{"compound": "alpha-quartz BeF₂", "method": "PBEsol", "heat of formation [eV per atom]": -3.25, "expt.": "formation enthalpy -1026.8 kJ/mol (quartz type, 298 K)"}